[harmonic transition-state theory on RPBE//rev-vdW-DF2] reaction SiHCl3* → SiHCl2* + Cl* on Si-terminated MnP-type RhSi(011) (axes b < a < c) precovered with 20.2 Rh per nm², 1.58 nm² cell (remark: an adsorbed state may be short-lived; it may split as it lands; the saddle is mainly another motion than the bond's breaking; the reactant is unbound in this method, so this means little): log10 of the forward rate constant in s⁻¹ (200 °C) = 9.0, log10 of the forward rate constant in s⁻¹ (300 °C) = 9.6, log10 of the forward rate constant in s⁻¹ (400 °C) = 10.0
[harmonic transition-state theory on r2SCAN+rVV10//rev-vdW-DF2] surface dissociation step SiClI3* + * → SiClI2* + I* on Co/Si-terminated CoSi2(110) (remark: the same calculation in rev-vdW-DF2 missed its lab check on barriers): log10 of the forward rate constant in s⁻¹ (200 °C) = 10.9, log10 of the forward rate constant in s⁻¹ (300 °C) = 11.3, log10 of the forward rate constant in s⁻¹ (400 °C) = 11.6, log10 of the backward rate constant in s⁻¹ (300 °C, per site at unit coverages) = -3.9, log10 of the reaction probability per collision from the gas (300 °C) = 0.0
[harmonic transition-state theory on optB88-vdW//rev-vdW-DF2] reaction Mo(C6H6)2* → Mo(C6H6)* + C6H6* on Si-terminated tetragonal MoSi2(112) precovered with 15.7 Si per nm², 1.65 nm² cell (remark: the same calculation in rev-vdW-DF2 missed its lab check on clean surfaces' barriers; the search may have missed a lower arrangement of the layer; the layer is metastable; the path may rise further; only an estimate, as no saddle converged; may be too fast, as any rise to the separated fragments isn't counted): log10 of the forward rate constant in s⁻¹ (200 °C) = 8.2, log10 of the forward rate constant in s⁻¹ (300 °C) = 8.8, log10 of the forward rate constant in s⁻¹ (400 °C) = 9.2, log10 of the reaction probability per collision from the gas (300 °C) = 0.0
[harmonic transition-state theory on r2SCAN+rVV10//rev-vdW-DF2] SiI2OCH(CH3)2* → SiIOCH(CH3)2* + I* on the Si/Ti-terminated C54-TiSi2(131) surface (lattice parameters a < b < c) (remark: the same calculation in rev-vdW-DF2 missed its lab check on barriers): log10 of the forward rate constant in s⁻¹ (200 °C) = 12.2, log10 of the forward rate constant in s⁻¹ (300 °C) = 12.2, log10 of the forward rate constant in s⁻¹ (400 °C) = 12.2, log10 of the backward rate constant in s⁻¹ (300 °C, per site at unit coverages) = 0.5
[harmonic transition-state theory on r2SCAN+rVV10//rev-vdW-DF2] I transfer to the surface (AlI3* → AlI2* + I*) on the Al-terminated Al3Ti(110) slab with a preadsorbed Br layer of 8.6 atoms nm⁻², 1.4 nm² cell (remark: the same calculation in rev-vdW-DF2 missed its lab check on clean surfaces' barriers; the surface itself rearranges; the layer rearranges into a lower form than its reference; an adsorbed state may be short-lived; it may split as it lands; the layer has a lower arrangement that the search missed; counts from the reactant's rearranged layer; the top may be too high, as its layer is in a higher form than the reactant's; may include a further rebuilding of the surface; may be too fast, as any rise to the separated fragments isn't counted): log10 of the forward rate constant in s⁻¹ (200 °C) = -4.1, log10 of the forward rate constant in s⁻¹ (300 °C) = -1.3, log10 of the forward rate constant in s⁻¹ (400 °C) = 0.7
[harmonic transition-state theory on RPBE//rev-vdW-DF2] reaction Al(hfac)(CH3)* → Al(hfac)* + CH3* on Al/Cu-terminated θ-CuAl2(101), hfac: hexafluoroacetylacetonate: log10 of the forward rate constant in s⁻¹ (200 °C) = 4.1, log10 of the forward rate constant in s⁻¹ (300 °C) = 5.6, log10 of the forward rate constant in s⁻¹ (400 °C) = 6.6, log10 of the backward rate constant in s⁻¹ (300 °C, per site at unit coverages) = 9.2
[harmonic transition-state theory on RPBE//rev-vdW-DF2] HCOOH* → COOH* + H* on Ir(211) already carrying 1.8 × 10¹⁴ CH2CHCH2/cm², 1.09 nm² cell: log10 of the forward rate constant in s⁻¹ (200 °C) = 11.7, log10 of the forward rate constant in s⁻¹ (300 °C) = 11.9, log10 of the forward rate constant in s⁻¹ (400 °C) = 12.1, log10 of the backward rate constant in s⁻¹ (300 °C, per site at unit coverages) = 2.3
[harmonic transition-state theory on rev-vdW-DF2] bond scission in Ni(CH2CHCH2)2* to give Ni(CH2CHCH2)* and CH2CHCH2* on the NiAl(110) slab terminated by Al and Ni and precovered with nickel at 22.4 atoms/nm², 0.94 nm² cell (remark: this method missed its lab check on clean surfaces' barriers; the surface itself rearranges; the layer rearranges into a higher form than its reference, and a lower one may exist; an adsorbed state may be short-lived; the barrier may be too high, as the path starts above the reactants' lowest state; the saddle has no imaginary mode on a rigid slab; the saddle is mainly another motion than the bond's breaking; may be too fast, as any rise to the separated fragments isn't counted): log10 of the forward rate constant in s⁻¹ (200 °C) = 7.8, log10 of the forward rate constant in s⁻¹ (300 °C) = 8.6, log10 of the forward rate constant in s⁻¹ (400 °C) = 9.2